Within PBE0-D3(BJ)/SMD//B3LYP-D4, Si-N bond breaking by aqueous NH$_{4}$⁺/HF$_{2}$⁻ etchant in the Si nitride model cluster SiH(OH)$_{2}$-NHSiH$_{3}$ (3 further explicit waters, etchant at 1 mol/L, its parts already together, an alternative to the lowest path found, associative path) (remark: this method missed its lab check; ωB97M-V's Si-N barriers are far below those from measured etch rates) is found to have an overall free-energy barrier ΔG‡ (25 °C, largest climb from the reactants or any earlier minimum) of 51.8 kJ mol⁻¹.
aqueous-phase Ta–O bond scission in the Ta$_{2}$O$_{5}$ cluster model TaO(OH)$_{2}$-OTaO(OH)$_{2}$ by HO$_{2}$⁻ without O–O cleavage in the anion (3 further explicit waters, etchant at 1 mol/L, a path on which the metal first binds the new group) was studied in ωB97M-V/SMD//B3LYP-D4 (remark: this method missed its lab check; includes the metal's uptake of water; the metal may hold too few waters; forms with a further bridge, which can be much lower, were left out), where its electronic energy of the reactant complex relative to the isolated reactants equals -200.5 kJ mol⁻¹, its electronic energy ΔE of the first TS (formation of the tantalum-oxygen bond) with the isolated reactants as zero equals -195.3 kJ mol⁻¹, its relative electronic energy of intermediate 2 with the bond uncleaved and a new ligand other than water at the metal center (separated reactants = 0) equals -234.3 kJ mol⁻¹ and its electronic energy of the third transition state (hydrogen transfer) with respect to the separated reactants equals -230.2 kJ mol⁻¹.
Within r2SCAN+rVV10 with HSE06 band edges, a Ge-on-Bi substitution in rhombohedral Bi$_{2}$Se$_{3}$ (in the growth that favours it most, with chemical potentials relative to the elements of -0.07 eV for Ge and -0.47 eV for Bi) (remark: not checked against measurements) is found to have a charge-state +1 formation energy (E$_{F}$ at the VB maximum) of 0.42 eV, a charge-state 0 formation energy (E$_{F}$ at the VB maximum) of 0.84 eV, a charge-state -1 formation energy (E$_{F}$ at the VB maximum) of 0.90 eV and a defect formation enthalpy with the Fermi energy at midgap of 0.49 eV.
Within RPBE, diffusion of the pair of substitutional S and a vacancy on Al sites along the coincidence interface of Al3Sc(111) with N-terminated TiN(111) (matched at 1:4 surface cells, rotated by 0°, TiN strained by -3.4% and -3.4%) (remark: the same calculation in r2SCAN missed its lab check; an idealized interface) is found to have a [10$\bar{1}$] migration barrier of 1.48 eV, a [$\bar{1}$2$\bar{1}$] migration barrier of 1.48 eV, a lowest-direction migration energy relative to bulk of 0.25 eV and a migration barrier in the easiest direction minus the bulk's, plus the segregation energy of -0.48 eV.
Al(CH$_{3}$)$_{3}$* + ZrCl$_{4}$* → Al(CH$_{3}$)$_{3}$Cl* + ZrCl$_{3}$* on the Al-terminated (110) surface of D0₂₃ ZrAl$_{3}$ was studied in harmonic transition-state theory on r2SCAN+rVV10//rev-vdW-DF2 (remark: the same calculation in rev-vdW-DF2 missed its lab check on barriers), where its log10(k$_{f}$/s⁻¹) at 200 °C, per site at unit coverages equals -6.6, its log10(k$_{f}$/s⁻¹) at 300 °C, per site at unit coverages equals -3.0, its log10(k$_{f}$/s⁻¹) at 400 °C, per site at unit coverages equals -0.5 and its log10 of the backward rate constant in site⁻¹ s⁻¹ at 300 °C and unit coverages equals 7.3.
Y on Al's site next to Zn on Al's site in alpha-Al2O3 [R-3c] (charge +2, spin 3/2, about C1 symmetry, nucleus: Zn with 4 O at 1.88 to 2.05 Å, part of the defect, 2.49 Å from the atom with the most spin) was studied in r2SCAN on HSE06 geometries (remark: the ground state is unsure; the isotropic part lacks core polarization), where its isotropic hyperfine coupling constant of ⁶⁷Zn equals -9.68 MHz and its axial component (A∥ − A$_{iso}$)/2 of the ⁶⁷Zn hyperfine tensor equals -1.15 MHz.
Within B3LYP-D4/C-PCM with 12 explicit outer waters, [Zn(NO$_{3}$)$_{3}$(H$_{2}$O)$_{3}$]⁻(aq) (octahedral, singlet, ligand bound by 3 O; ligand, in any protonation state: nitrate) is found to have a mean Zn–O_ligand bond distance of 2.194 Å, an average Zn–OH₂ bond length of 2.074 Å, a no. of H-bonds donated to outer H₂O of 3 and a no. of H-bonds accepted from outer H₂O of 10.
thermal ALD of CuAl2 on Al/Cu-terminated θ-CuAl2(101) from Cu(P(CH3)3)Cp, then Al(CH3CH(CH2)CH3)3 (doses: 10 Pa for 2 s then 100 Pa for 10 s, with 5 s purges) was studied in a mean-field microkinetic model on rev-vdW-DF2 (worse than guessing on published processes) (remark: this model missed its lab check; the precursor already loosens a ligand as it lands; the model has no sink for the precursor's carbon, so any that stays limits growth; saturation is unsure, as dense layers rebuild the surface; unlimited, CVD-like growth from an endless supply of gas, off the film's composition, with solid C favoured; the amount may depend on the film's assumed reach; the co-reactant alone keeps depositing its own metal), where its net Al deposition per ALD cycle at 200 °C equals 5200 atoms/nm², its net Cu deposition per ALD cycle at 200 °C equals 34 atoms/nm², its net Al deposition per ALD cycle at 300 °C equals 340000 atoms/nm², its net Cu deposition per ALD cycle at 300 °C equals 40 atoms/nm², its net Al deposition per ALD cycle at 400 °C equals 3e+06 atoms/nm² and its net Cu deposition per ALD cycle at 400 °C equals 41 atoms/nm².
the V_N + 2H defect close to the Si$_{3}$N$_{4}$/Si(001) interface (0.3 Å into the amorphous Si3N4 from interface 1) was studied in r2SCAN (remark: one site in one model; the same calculation in HSE06 missed its lab check), where its E(+1/-1) − E$_{V}$, with E$_{V}$ of Si equals 0.69 eV.
Within HSE06 on r2SCAN geometries, cubic BN (F-43m) with S on 3.12% of the N sites (2.7×10²¹ cm⁻³) (periodic array of neutral dopants, at the undoped r2SCAN lattice, no spin-orbit coupling) (remark: not checked against measurements) is found to have an electron Fermi energy (E$_{F}$ − E$_{c}$) with the donors replaced by host atoms and their electrons compensated by jellium of 0.790 eV.
A Ti vacancy in anatase TiO$_{2}$ (net spin 2 μB at charge 0 and 1 μB at charge -1, in a metastable form at charge 0) was studied in HISS + one-dimensional multiphonon theory with HSE06 coupling (remark: one charge is never the lowest (negative U); one vibration describes it poorly; the carrier changes its orbital on the way; other routes probably dominate; such values missed their lab check badly, and real capture can be far faster), where its electron capture cross section by direct multiphonon emission at 300 K for the defect in charge state 0 equals 1.8e-20 cm².
A Cr-on-Zr substitution in baddeleyite (ZrO$_{2}$) (charge +1, spin 1/2, about C1 symmetry, nucleus: Zr with 7 O at 2.06 to 2.31 Å, 3.33 Å from the atom with the most spin) was studied in HSE06 (remark: hardly checked against measurements for such a metal; the isotropic part is numerically unsure by about 3 MHz; the isotropic part lacks core polarization), where its A(⁹¹Zr) principal value (smallest in magnitude) equals -8.10 MHz, its A(⁹¹Zr) principal value (middle in magnitude) equals -8.53 MHz and its A(⁹¹Zr) principal value (largest in magnitude) equals -11.4 MHz.
The etch step SF6(g) → 2 F (each on 1 Ti) + SF4 (on 1 Ti), where the SF4 is held only through its F, with no bond from its S to the surface (SF6 breaking its S-F bond) on bare TiC(100) surface (1.21 nm² cell) was studied in r2SCAN+rVV10, where its Bader charge of the reacting Ti atom at the transition state equals 1.83 e, its Bader charge of the reacting S atom at the transition state equals 3.46 e and its Bader charge of the reacting F atom at the transition state equals -0.62 e.
Within r2SCAN-D4/SMD//B3LYP-D4, the reaction in water in which H$_{2}$SO$_{5}$ oxidizes the Si–H bond of Si(SiH$_{3}$)$_{2}$(OH)–H (a molecular model of silicon) (3 further explicit waters, etchant at 1 mol/L, its parts already together, an alternative to the lowest path found, one-step oxidation) (remark: this method missed its lab check) is found to have an overall free-energy barrier ΔG‡ (25 °C, largest climb from the reactants or any earlier minimum) of 61.2 kJ mol⁻¹.
Within r2SCAN+rVV10, S_O near the a-HfO$_{2}$/monolayer MoS$_{2}$ interface (1.4 Å into the amorphous HfO2 from interface 2, at a site bonded to 3 Hf) (remark: one site in one model; a nearby site is lower; a lower state of another sort isn't counted; includes a wider rearrangement of the stack; not converged with the cell's size; an unsure charge correction; its depth differs with its charge; the same calculation in HSE06 missed its lab check) is found to have a U_eff = E(q+1) + E(q−1) − 2E(q) at q = +4 of 1.34 eV.
the decomposition of surface-bound CH$_{3}$OH to surface-bound CH$_{3}$O and H on Mo(110) with 12.5 coadsorbed CO per nm² (1.12 nm² cell) was studied in rev-vdW-DF2 (remark: this method missed its lab check on clean surfaces' barriers; any barrier to entering the layer is left out), where its transition-state energy referenced to the vapor-phase reactant equals 0.05 eV.